First-principles data

[r2SCAN+rVV10] IrPtBi4 in #10: σ_abs/V for a small spherical nanoparticle in water at λ = 400–700 nm = 14 μm²/μm³, σ_abs/V for a small spherical nanoparticle in water at λ = 700–1350 nm = 4.6 μm²/μm³
[r2SCAN] Sc5Ru4Hg in #123: σ_abs/V for a small spherical nanoparticle in water at λ = 400–700 nm = 15 μm²/μm³, σ_abs/V for a small spherical nanoparticle in water at λ = 700–1350 nm = 9.0 μm²/μm³
[r2SCAN] SrCaAu in #62: σ_abs/V for a small spherical nanoparticle in water at λ = 400–700 nm = 53 μm²/μm³, σ_abs/V for a small spherical nanoparticle in water at λ = 700–1350 nm = 6.4 μm²/μm³
[r2SCAN] Fe5ZnAl2 in #139: σ_abs/V for a small spherical nanoparticle in water at λ = 400–700 nm = 19 μm²/μm³, σ_abs/V for a small spherical nanoparticle in water at λ = 700–1350 nm = 5.8 μm²/μm³